polar Pca2₁ HfO<sub>2</sub> containing Sc on 6.25% of cation sites together with compensating O-site vacancies on 1.56% of O sites (single-domain (001) epitaxial film at -1% in-plane biaxial strain, single Hf<sub>30</sub>Sc<sub>2</sub>O<sub>63</sub> SQS, 1 ∥ long axis, 3 ∥ polarization defined relative to the fluorite phase) was studied in r2SCAN+rVV10, where its clamped-ion piezoelectric coefficient e33 equals 0.61 C/m², its ionic contribution to the piezoelectric coefficient e33 equals -1.58 C/m² and its clamped-ion elastic constant C33 equals 459 GPa. Selenium-site boron (B<sub>Se</sub>) in GeAsSe in Pnna was studied in r2SCAN+rVV10 with HSE06 band edges, where its ε(0/+) − E<sub>v</sub> equals 0.37 eV, its E<sub>c</sub> − ε(0/+) equals 1.90 eV, its ε(−/0) − E<sub>v</sub> equals 1.23 eV and its E<sub>c</sub> − ε(−/0) equals 1.04 eV. wurtzite GaN alloyed with Ca and Hf at 4.17% and 4.17% of the cation sites, respectively (zero external stress, random alloy modelled by one Ga<sub>44</sub>Ca<sub>2</sub>Hf<sub>2</sub>N<sub>48</sub> SQS) was studied in DFT (PBEsol) (remark: the same calculation in HSE06 missed its lab check), where its calculated bandgap (counting any defect levels) equals 1.8 eV. calcium and tantalum co-doped tetragonal-phase ZrO<sub>2</sub> (P42/nmc), at 3.12% and 6.25% of cation sites, respectively (zero external stress, random alloy modelled by one Zr<sub>29</sub>Ta<sub>2</sub>CaO<sub>64</sub> SQS) was studied in DFT (PBEsol) (remark: not checked against measurements), where its ⟨ε<sub>∞</sub>⟩ equals 5.57. Within BEEF-vdW on rescaled rev-vdW-DF2 geometries, substitutional Hf on one Si site 1.9 Å below the Si-terminated PtSi(011) surface (unit cell with b < a < c) (remark: the same calculation in rev-vdW-DF2 missed its lab check on pure metals) is found to have a substitution energy of Hf for Si relative to bulk Hf and bulk Si of 0.27 eV and a segregation energy ΔE<sub>seg</sub> referenced to a like site 5.1 Å beneath the surface (negative values favour this site) of 0.05 eV. Within PBEsol on r2SCAN+rVV10 geometries, the (10-10)-plane 180° domain wall of wz-Al<sub>0.926</sub>Zn<sub>0.037</sub>Ti<sub>0.037</sub>N (inversion domain boundary of zigzag IDB* type, one randomly generated alloy arrangement with 216 sites) (remark: not checked against measurements) is found to have a domain-wall energy of 230 mJ/m² and a mean energy barrier for one-step propagation of a planar domain wall of 450 mJ/m². Within transition-state theory on optB88-vdW//r2SCAN+rVV10, the reaction [C5H7O2]* + Mo(C6H6)2 → [C5H7O2]Mo(C6H6)* + C6H6 at a full inhibitor layer of acetylacetone (enol) (bound by Hacac + OH* → C5H7O2* + H2O; 3.6 per nm²) on amorphous Al2O3 with 7.2 OH per nm² (1.11 nm² cell, gas at 10 Pa) (remark: not checked against measurements; from a constrained structure, not a true saddle; one patch of a glass that a learned potential made; the slab has a lower form; the top may be a constrained point on the way into the layer; the true top may be higher; with estimated vibrations) is found to have an Arrhenius parameter E<sub>a</sub> for the rate constant from the adsorbed state at 250 °C of 1.69 eV and a log10 of the first-order rate constant for reaction of the adsorbed species, in s⁻¹, at 250 °C of -2.8. The etch step *ZrF4 + *O + HF(g) + HF(g) → *ZrF4-F + *O-H + HF(g) (HF splitting its H-F bond over ZrF4 and O, with a second HF as the proton's relay) on fluorinated monoclinic ZrO2(-111), with 18.0 F per nm² (at a site with one Zr that starts bonded to O at 1.97, O at 1.99, O at 2.24, F at 2.02, F at 2.07, F at 2.16 and F at 2.36 Å, 1.33 nm² cell) was studied in r2SCAN+rVV10 (remark: not checked against measurements; the surface is metastable, as it has a lower form), where its combined adsorption energy E<sub>ads</sub> of both molecules in the pre-reaction complex (negative if favourable) equals -1.34 eV, its E(separated products) − E(separated reactants) equals 0.36 eV, its energy change on forming the adsorbed products from the separated reactants equals -0.20 eV and its energy required to desorb the volatile reaction product equals 0.56 eV. Within DLPNO-CCSD(T)/CBS//B3LYP-D4 plus ωB97M-V/SMD solvation with no outer waters and a literature proton hydration energy, the acid ionization reaction C<sub>4</sub>H<sub>6</sub>NO<sub>4</sub>⁻(aq) ⇌ H⁺(aq) + C<sub>4</sub>H<sub>5</sub>NO<sub>4</sub>²⁻(aq) (ligand, in any protonation state: L-aspartate) (remark: the same calculation in ωB97M-V/SMD missed its lab check; the method's mean absolute error on like measurements is 3.2 log units) is found to have a pK_a at 25 °C of 13.9. An O atom (neighbours In at 2.04 Å (which has 5 O), In at 2.08 Å (5 O), In at 2.11 Å (5 O)) in amorphous indium gallium zinc oxide with an atomic ratio of In:Ga:Zn = 4:1:1 (quenched structure 2, no defects) was studied in HSE06 ΔSCF on r2SCAN geometries (remark: not checked against measurements; a learned potential made the glass), where its ΔE<sub>B</sub>(O 1s) with respect to the pristine-film O average equals -0.20 eV. Within RPBE + transition-state theory with a kT/h prefactor, vacant O site near the boundary between non-crystalline ZrO<sub>2</sub> and non-crystalline SiO<sub>2</sub> (5.4 Å into the amorphous SiO2 from interface 1, total charge 0, reaction: Si-Si + H2 → Si-H + H-Si) (remark: one path at one site in one model; may include a change elsewhere in the stack; not checked against measurements) is found to have a lg(k<sub>f</sub>/s⁻¹), ZPE-corrected, at 125 °C of -14.9, a lg(k<sub>f</sub>/s⁻¹), ZPE-corrected, at 400 °C of -3.3, a log10 k<sub>r</sub> (s⁻¹, ZPE-corrected, T = 125 °C) of -9.5 and a log10 k<sub>r</sub> (s⁻¹, ZPE-corrected, T = 400 °C) of -0.1. Within r2SCAN+rVV10, perovskite SrTiO3 with 3 Ba for Sr in 4 formula units (lowest arrangement found, (110) film clamped to the lattice of SrRuO3, space group Pmm2, pseudocubic axes a ≤ b) (remark: not checked against measurements; for one orientation of the dopants) is found to have a cell parameter a of 3.967 angstrom, a unit cell parameter b of 3.967 angstrom, a c of 3.910 angstrom, a cell volume divided by the number of formula units of 61.51 Å^3, a mean octahedron–anion–octahedron bond angle of 173.8 deg and a largest departure of a unit-cell angle from 90° of 1.7 deg. CCHCHCCCO on the (211) surface of iridium was studied in optB88-vdW//rev-vdW-DF2 (remark: the same calculation in rev-vdW-DF2 missed its lab check), where its energy of formation from CH<sub>4</sub>(g), H<sub>2</sub>O(g) and H<sub>2</sub>(g) equals 6.98 eV. Within r2SCAN+rVV10, one H atom on free-standing monolayer h-BN with a divacancy (remark: barely checked against measurements) is found to have an adsorption energy at the most favorable site (isolated-atom reference, positive if exothermic) of 5.04 eV, an energy relative to ½ H2 (at its deepest site) of -2.71 eV and an energy relative to an adatom on the pristine sheet (at its deepest site) of -4.97 eV. A Ga atom (bonded to 4 O at 1.82 to 1.86 Å) in amorphous indium gallium zinc oxide with an atomic ratio of In:Ga:Zn = 1:1:4 (quenched structure 3, no defects) was studied in HSE06 on r2SCAN geometries (remark: such values missed their lab check; a learned potential made the glass), where its ⁷¹Ga QCC (C_Q) equals 6.6 MHz. CHNH2 adsorbed on Ru(10-15) was studied in optB88-vdW//rev-vdW-DF2 (remark: the same calculation in rev-vdW-DF2 missed its lab check), where its energy of formation from CH<sub>4</sub>(g), NH<sub>3</sub>(g) and H<sub>2</sub>(g) equals 0.37 eV.